Y₂CClF [P3m1, trigonal] was studied in r2SCAN+rVV10, where its average QTAIM charge of Y equals 1.97 e, its average QTAIM charge of C equals -2.29 e, its average QTAIM charge of Cl equals -0.79 e and its average QTAIM charge of F equals -0.85 e.

Within DFT-r2SCAN, Ca3Ge2P4 [P21/c] is found to have an average QTAIM charge of Ca of 1.47 e, an average QTAIM charge of Ge of 0.53 e and an average QTAIM charge of P of -1.36 e.

Within DFT-r2SCAN, CrRu₄Al₃ [P4/mmm, tetragonal] is found to have an average QTAIM charge of Cr of 0.88 e, an average QTAIM charge of Ru of -1.76 e and an average QTAIM charge of Al of 2.06 e.

Zr₇In₃N₂ [Cmmm, orthorhombic] was studied in DFT-r2SCAN, where its average QTAIM charge of Zr equals 1.13 e, its average QTAIM charge of In equals -1.28 e and its average QTAIM charge of N equals -2.03 e.

CaYIrGe₂ [C2/m, monoclinic] was studied in DFT-r2SCAN, where its average QTAIM charge of Ca equals 1.36 e, its average QTAIM charge of Y equals 1.72 e, its average QTAIM charge of Ir equals -1.54 e and its average QTAIM charge of Ge equals -0.77 e.

Within DFT-r2SCAN, Y2Rh4Pt2B [I4/mmm] is found to have an average QTAIM charge of Y of 1.74 e, an average QTAIM charge of Rh of -0.48 e, an average QTAIM charge of Pt of -0.88 e and an average QTAIM charge of B of 0.20 e.

SrMg₁₁Ni [C2/m, monoclinic] was studied in DFT-r2SCAN, where its average QTAIM charge of Sr equals 1.25 e and its average QTAIM charge of Ni equals -5.72 e.

Au₅Ge₂Bi₂ [C2/m, monoclinic] was studied in DFT-r2SCAN, where its average QTAIM charge of Au equals -0.45 e, its average QTAIM charge of Ge equals 0.51 e and its average QTAIM charge of Bi equals 0.62 e.

Within DFT-r2SCAN, Y8PSe3S4 [R-3m] is found to have an average QTAIM charge of Y of 1.73 e, an average QTAIM charge of P of -2.14 e, an average QTAIM charge of Se of -1.56 e and an average QTAIM charge of S of -1.75 e.

Rh₃AuGe₄ [Pm, monoclinic] was studied in DFT-r2SCAN, where its average QTAIM charge of Rh equals -0.41 e, its average QTAIM charge of Au equals -0.52 e and its average QTAIM charge of Ge equals 0.44 e.

Cu5MnF12 [C2/m] was studied in r2SCAN+U, where its average QTAIM charge of Cu equals 1.46 e, its average QTAIM charge of Mn equals 1.69 e and its average QTAIM charge of F equals -0.75 e.

Sc₄SiSeS₂ [P2/m, monoclinic] was studied in DFT-r2SCAN, where its average QTAIM charge of Sc equals 1.62 e, its average QTAIM charge of Si equals -1.93 e, its average QTAIM charge of Se equals -1.44 e and its average QTAIM charge of S equals -1.56 e.

La₂Pd₂Bi [P4/mbm, tetragonal] was studied in r2SCAN+rVV10, where its average QTAIM charge of La equals 1.46 e, its average QTAIM charge of Pd equals -1.06 e and its average QTAIM charge of Bi equals -0.81 e.

La₃PtAu₃ [C2/m, monoclinic] was studied in DFT-r2SCAN, where its average QTAIM charge of La equals 1.57 e, its average QTAIM charge of Pt equals -1.12 e and its average QTAIM charge of Au equals -1.19 e.

Within r2SCAN+rVV10, C₈H₇N₃O [P2₁/c, monoclinic] is found to have an average QTAIM charge of C of 0.37 e, an average QTAIM charge of H of 0.18 e, an average QTAIM charge of O of -1.24 e and an average QTAIM charge of N of -0.99 e.

Na₆MnS₄ [P6₃mc, hexagonal] was studied in DFT-r2SCAN, where its average QTAIM charge of Na equals 0.84 e, its average QTAIM charge of Mn equals 1.10 e and its average QTAIM charge of S equals -1.54 e.

CrMn₃Ge [Cm, monoclinic] was studied in DFT-r2SCAN, where its average QTAIM charge of Cr equals 0.32 e, its average QTAIM charge of Mn equals 0.20 e and its average QTAIM charge of Ge equals -0.93 e.

Within r2SCAN+rVV10, La₄RhPTe₂ [P2/m, monoclinic] is found to have an average QTAIM charge of La of 1.55 e, an average QTAIM charge of Rh of -1.80 e, an average QTAIM charge of P of -1.81 e and an average QTAIM charge of Te of -1.30 e.

BaCdP [C2/m, monoclinic] was studied in r2SCAN+rVV10, where its average QTAIM charge of Ba equals 1.29 e, its average QTAIM charge of Cd equals 0.12 e and its average QTAIM charge of P equals -1.42 e.

Within r2SCAN+rVV10, InHf₄Te₈ [R3̄m, rhombohedral] is found to have an average QTAIM charge of In of 0.66 e, an average QTAIM charge of Hf of 1.77 e and an average QTAIM charge of Te of -0.97 e.

Within r2SCAN+rVV10, C5H11IN2OS [P-1] is found to have an average QTAIM charge of C of 0.29 e, an average QTAIM charge of H of 0.25 e, an average QTAIM charge of O of -1.22 e, an average QTAIM charge of N of -1.33 e, an average QTAIM charge of S of 0.35 e and an average QTAIM charge of I of -0.68 e.

TiNi₄Ir [F4̄3m, cubic] was studied in DFT-r2SCAN, where its average QTAIM charge of Ti equals 1.60 e, its average QTAIM charge of Ni equals -0.18 e and its average QTAIM charge of Ir equals -0.89 e.

CuGaOS [P2₁/c, monoclinic] was studied in DFT-r2SCAN, where its average QTAIM charge of Cu equals 0.52 e, its average QTAIM charge of Ga equals 1.74 e, its average QTAIM charge of O equals -1.32 e and its average QTAIM charge of S equals -0.95 e.

Sr₂Pd₃AgSn₄ [P4̄m2, tetragonal] was studied in DFT-r2SCAN, where its average QTAIM charge of Sr equals 1.42 e, its average QTAIM charge of Pd equals -0.91 e, its average QTAIM charge of Ag equals -0.48 e and its average QTAIM charge of Sn equals 0.09 e.

La₆MnSb₁₅ [Imm2, orthorhombic] was studied in r2SCAN+rVV10, where its average QTAIM charge of La equals 1.53 e, its average QTAIM charge of Mn equals 0.56 e and its average QTAIM charge of Sb equals -0.65 e.

Within r2SCAN+rVV10, Ag₂SnTe₃ [Cmc2₁, orthorhombic] is found to have an average QTAIM charge of Ag of 0.14 e, an average QTAIM charge of Sn of 0.80 e and an average QTAIM charge of Te of -0.36 e.

Within r2SCAN+rVV10, GeSi2As3 [C2/m] is found to have an average QTAIM charge of Ge of 0.32 e, an average QTAIM charge of Si of 0.84 e and an average QTAIM charge of As of -0.66 e.

Pt₂IrTe₆ [C2/m, monoclinic] was studied in r2SCAN+rVV10, where its average QTAIM charge of Pt equals -0.45 e, its average QTAIM charge of Ir equals -0.37 e and its average QTAIM charge of Te equals 0.21 e.

Ca₃YHf₂As₆ [C2/m, monoclinic] was studied in DFT-r2SCAN, where its average QTAIM charge of Ca equals 1.42 e, its average QTAIM charge of Y equals 1.81 e, its average QTAIM charge of Hf equals 1.89 e and its average QTAIM charge of As equals -1.64 e.

Zr₄MnBi [Pnma, orthorhombic] was studied in DFT-r2SCAN, where its average QTAIM charge of Zr equals 0.87 e, its average QTAIM charge of Mn equals -1.83 e and its average QTAIM charge of Bi equals -1.64 e.

Within DFT-r2SCAN, Na2AuAs [Cmcm] is found to have an average QTAIM charge of Na of 0.82 e, an average QTAIM charge of Au of -0.61 e and an average QTAIM charge of As of -1.04 e.

Pt₆Cu₅Sn [Immm, orthorhombic] was studied in DFT-r2SCAN, where its average QTAIM charge of Pt equals -0.51 e, its average QTAIM charge of Cu equals 0.38 e and its average QTAIM charge of Sn equals 1.15 e.